First-principles data

With r2SCAN+rVV10, we obtain for a lone Zn ad-atom on Ti(0001) (remark: this method missed its lab check on barriers) a lowest hopping diffusion barrier of 0.043 eV.
Calculations on NiCp(NO) adsorbed on Si-terminated NiSi2(111) precovered with 5.2 I per nm² (in-plane cell area 1.15 nm²) with RPBE//rev-vdW-DF2 (remark: the same calculation in rev-vdW-DF2 missed its lab check on clean surfaces; an adsorbed state may be short-lived) yield a ΔE_ads (negative for stable adsorption) of 1.36 eV.
With G0W0@ωB97X-D3(BJ)//ωB97X-D3(BJ), we obtain for gaseous TaCl4(dmae) (name: tetrachloro(2-dimethylaminoethoxo)tantalum) (remark: not checked against measurements) a binding energy of occupied level 7, counted from the highest, with levels of like energy grouped of 11.9 eV, a binding energy of occupied level 8, counted from the highest, with levels of like energy grouped of 12.2 eV, a binding energy of occupied level 9, counted from the highest, with levels of like energy grouped of 12.7 eV, a binding energy of occupied level 10, counted from the highest, with levels of like energy grouped of 12.7 eV, a binding energy of occupied level 11, counted from the highest, with levels of like energy grouped of 13.0 eV and a binding energy of occupied level 12, counted from the highest, with levels of like energy grouped of 13.4 eV.
With LC-ωPBE-D3(BJ)/SMD//B3LYP-D4, we obtain for the aqueous cleavage of the Ti-N bond of Ti(OOH)(OH)2-NHTi(OH)3 (a cluster model of titanium nitride in peroxide) by HF (3 additional explicit waters, etchant concentration 1 mol/L, via initial coordination of the entering group to the metal) (remark: this method missed its lab check; includes the metal's uptake of water; the metal may hold too few waters; forms with a further bridge, which can be much lower, were left out) a free energy of the pre-reaction complex with respect to the isolated reactants at 25 °C of -18.1 kJ/mol, a Gibbs free energy of the first transition state (Ti-F bond formation) relative to the separated reactants at 25 °C of -0.2 kJ/mol, a G(TS2) − G(separated reactants) for the Ti–N bond-breaking step at 25 °C of -10.2 kJ/mol and a Gibbs energy ΔG of the post-reactive complex relative to the reactants at infinite separation (25 °C) of -122.3 kJ/mol.
With binary-encounter-Bethe (BEB) theory on G0W0 levels//ωB97X-D3(BJ), we obtain for gaseous V(NH2) (name: amidovanadium) (remark: not checked against measurements) a total electron-impact ionization cross section at 50 eV of 8.16 Å², a total electron-impact ionization cross section at 70 eV of 8.43 Å², a total electron-impact ionization cross section at 100 eV of 8.18 Å², a total electron-impact ionization cross section at 200 eV of 6.62 Å², a total electron-impact ionization cross section at 500 eV of 4.00 Å² and a total electron-impact ionization cross section at 1000 eV of 2.46 Å².
With ωB97M-V/SMD//B3LYP-D4, we obtain for HO₂⁻-mediated Si–H bond oxidation of the Si model cluster SiH(SiH₃)₂–H in water (1 mol L⁻¹ etchant, stepwise oxidation mechanism, no extra explicit waters) (remark: this method missed its lab check; in ωB97M-V/SMD it lies below a neighboring minimum, so is no barrier from that side; with so few waters the separated reactants lie too high, so the etchant seems too reactive) a Gibbs free energy of the first transition state (Si-O bond formation) relative to the separated reactants at 25 °C of 21.9 kJ/mol.
With r2SCAN+rVV10, we obtain for the band of the Zn-C stretch of CH2 bonded to C and Zn (one mode per cell) at the reacting site after the step ZnEt2 → ZnEt* + Et* on uncovered (111) face of iridium (in-plane cell area of 1.0 nm²) (remark: the product may have lower forms) a mean length of the bonds involved in the stretch of 1.954 Å.
With RPBE//r2SCAN+rVV10, we obtain for N-covered Ru(101̄0) at a coverage of 6.5 N atoms/nm², starting from the clean surface (surface area of 0.92 nm² per cell) (remark: r2SCAN+rVV10 missed its lab check on level shifts; r2SCAN+rVV10's magnetism here may be an artefact) a WF of 5.37 eV and a Δφ vs. the unmodified surface of 0.80 eV.
Calculations on Hf on Al's site next to a vacancy of Al in wurtzite AlN in P63mc (charge -1, spin 1/2, about C1 symmetry, nucleus: N with 3 Al at 1.87 to 1.89 Å, with the most spin) with hybrid DFT (HSE06) yield a N_p↑ − N_p↓ in the atom's PAW sphere of 0.523 electrons.
With RPBE//r2SCAN+rVV10, we obtain for the reaction Sr* + 2 F* + Ga(NMe2)3(g) → Sr vacancy + SrF(NMe2)(g) + GaF(NMe2)2(g) at a top Sr atom (originally bonded to 7 F) on SrF2(111) (1.29 nm² cell) (remark: r2SCAN+rVV10 missed its lab check on which materials etch) a ΔE_overall per atom removed of 5.83 eV.
With LAK on r2SCAN geometries, we obtain for a Zn atom (bonded to 4 O; 3.15 Å from the defect) at an O vacancy holding one H (charge +1; as H on metal; the missing O was bonded to 5 Zn; nearest metals Zn at 2.1 Å, Zn at 2.1 Å, Zn at 2.4 Å, Zn at 2.4 Å and Zn at 2.8 Å) in amorphous Ga-Zn mixed oxide with a molar Ga-to-Zn ratio of 1:5 (remark: such values missed their lab check; a learned potential made the glass) an electric quadrupole interaction constant C_Q(⁶⁷Zn) of 18.5 MHz.
With r2SCAN+rVV10, we obtain for zinc blende GaN co-doped with 8.33% Li and 16.7% Ti on the cation sites (zero pressure, one Ga₃₆Ti₈Li₄N₄₈ SQS) an average QTAIM atomic charge of Ga of 1.64 e, an average QTAIM atomic charge of Li of 0.87 e, an average QTAIM atomic charge of Ti of 2.02 e and an average QTAIM atomic charge of N of -1.64 e.